Calculated properties

Within spin-polarised G0W0@HSE06 (with PBE+U's spin-orbit coupling added), MnO in P-6m2 (start: HSE06) is found to have a HSE06+G0W0 band gap with spin-orbit coupling of 3.64 eV, a conduction-band-edge exchange splitting ΔEex (G₀W₀/HSE06 + SOC) of 0.00 eV and an energy of the lowest unoccupied d state above the CBM (G0W0 on HSE06, with SOC) of 1.75 eV. Within spin-polarised G0W0@HSE06 (with PBEsol+U's spin-orbit coupling added), CoMnFe₄O₈ in F4̄3m (start: HSE06) is found to have a HSE06+G0W0 band gap with spin-orbit coupling of 2.49 eV, a conduction-band-edge exchange splitting ΔEex (G₀W₀/HSE06 + SOC) of 2.08 eV and an energy of the lowest unoccupied d state above the CBM (G0W0 on HSE06, with SOC) of 0.00 eV. AgMnF₃ in R3̄c (start: HSE06) was studied in spin-polarised G0W0@HSE06 (with PBE+U's spin-orbit coupling added), where its HSE06+G0W0 band gap with spin-orbit coupling equals 4.75 eV and its conduction-band-edge exchange splitting ΔEex (G₀W₀/HSE06 + SOC) equals 0.00 eV. NiCrO₃ in R3̄ (start: HSE06) was studied in spin-polarised G0W0@HSE06 (with PBE+U's spin-orbit coupling added), where its HSE06+G0W0 band gap with spin-orbit coupling equals 1.68 eV, its conduction-band-edge exchange splitting ΔEex (G₀W₀/HSE06 + SOC) equals 1.18 eV and its energy of the lowest unoccupied d state above the CBM (G0W0 on HSE06, with SOC) equals 0.00 eV. NiInF₃ in Pm3̄m (start: HSE06) was studied in spin-polarised G0W0@HSE06 (with PBE+U's spin-orbit coupling added), where its HSE06+G0W0 band gap with spin-orbit coupling equals 5.31 eV, its conduction-band-edge exchange splitting ΔEex (G₀W₀/HSE06 + SOC) equals 0.00 eV and its energy of the lowest unoccupied d state above the CBM (G0W0 on HSE06, with SOC) equals 0.00 eV. CdVF4 in I41md (start: HSE06) was studied in spin-polarised G0W0@HSE06 (with PBE+U's spin-orbit coupling added), where its HSE06+G0W0 band gap with spin-orbit coupling equals 3.43 eV, its conduction-band-edge exchange splitting ΔEex (G₀W₀/HSE06 + SOC) equals 0.13 eV and its energy of the lowest unoccupied d state above the CBM (G0W0 on HSE06, with SOC) equals 4.26 eV. MgCoFe₄O₈ in F4̄3m (start: HSE06) was studied in spin-polarised G0W0@HSE06 (with PBE+U's spin-orbit coupling added), where its HSE06+G0W0 band gap with spin-orbit coupling equals 2.58 eV, its conduction-band-edge exchange splitting ΔEex (G₀W₀/HSE06 + SOC) equals 2.18 eV and its energy of the lowest unoccupied d state above the CBM (G0W0 on HSE06, with SOC) equals 0.00 eV. Within spin-polarised G0W0@HSE06 (with PBE+U's spin-orbit coupling added), manganomanganic oxide in I4₁/amd (start: HSE06) is found to have a HSE06+G0W0 band gap with spin-orbit coupling of 3.36 eV, a conduction-band-edge exchange splitting ΔEex (G₀W₀/HSE06 + SOC) of 0.00 eV and an energy of the lowest unoccupied d state above the CBM (G0W0 on HSE06, with SOC) of 0.00 eV. MnB₂O₄ in I4̄ (start: HSE06) was studied in spin-polarised G0W0@HSE06 (with PBEsol+U's spin-orbit coupling added), where its HSE06+G0W0 band gap with spin-orbit coupling equals 7.62 eV, its conduction-band-edge exchange splitting ΔEex (G₀W₀/HSE06 + SOC) equals 0.00 eV and its energy of the lowest unoccupied d state above the CBM (G0W0 on HSE06, with SOC) equals 0.63 eV. NiMn(CO₃)₂ in R3̄ (start: HSE06) was studied in spin-polarised G0W0@HSE06 (with PBE+U's spin-orbit coupling added), where its HSE06+G0W0 band gap with spin-orbit coupling equals 6.56 eV, its conduction-band-edge exchange splitting ΔEex (G₀W₀/HSE06 + SOC) equals 0.59 eV and its energy of the lowest unoccupied d state above the CBM (G0W0 on HSE06, with SOC) equals 0.00 eV. MnTiO3 in R3c (start: HSE06) was studied in spin-polarised G0W0@HSE06 (with PBEsol+U's spin-orbit coupling added), where its HSE06+G0W0 band gap with spin-orbit coupling equals 3.98 eV, its conduction-band-edge exchange splitting ΔEex (G₀W₀/HSE06 + SOC) equals 0.00 eV and its energy of the lowest unoccupied d state above the CBM (G0W0 on HSE06, with SOC) equals 0.00 eV. AgCoF₃ in Pm3̄m (start: HSE06) was studied in spin-polarised G0W0@HSE06 (with PBE+U's spin-orbit coupling added), where its HSE06+G0W0 band gap with spin-orbit coupling equals 3.61 eV and its conduction-band-edge exchange splitting ΔEex (G₀W₀/HSE06 + SOC) equals 0.00 eV. Within spin-polarised G0W0@HSE06 (with PBEsol+U's spin-orbit coupling added), Ni₆SiO₈ in Fm3̄m (start: HSE06) is found to have a HSE06+G0W0 band gap with spin-orbit coupling of 5.61 eV, a conduction-band-edge exchange splitting ΔEex (G₀W₀/HSE06 + SOC) of 0.00 eV and an energy of the lowest unoccupied d state above the CBM (G0W0 on HSE06, with SOC) of 0.14 eV. vanadium antimonate in I4₁md (start: HSE06) was studied in spin-polarised G0W0@HSE06 (with PBE+U's spin-orbit coupling added), where its HSE06+G0W0 band gap with spin-orbit coupling equals 2.16 eV, its conduction-band-edge exchange splitting ΔEex (G₀W₀/HSE06 + SOC) equals 0.27 eV and its energy of the lowest unoccupied d state above the CBM (G0W0 on HSE06, with SOC) equals 1.14 eV. CdFeF4 in Cmmm (start: HSE06) was studied in spin-polarised G0W0@HSE06 (with PBE+U's spin-orbit coupling added), where its HSE06+G0W0 band gap with spin-orbit coupling equals 4.03 eV, its conduction-band-edge exchange splitting ΔEex (G₀W₀/HSE06 + SOC) equals 0.00 eV and its energy of the lowest unoccupied d state above the CBM (G0W0 on HSE06, with SOC) equals 3.07 eV. KZnCrO3 in R3m (start: HSE06) was studied in spin-polarised G0W0@HSE06 (with PBE+U's spin-orbit coupling added), where its HSE06+G0W0 band gap with spin-orbit coupling equals 4.18 eV, its conduction-band-edge exchange splitting ΔEex (G₀W₀/HSE06 + SOC) equals 0.03 eV and its energy of the lowest unoccupied d state above the CBM (G0W0 on HSE06, with SOC) equals 0.95 eV.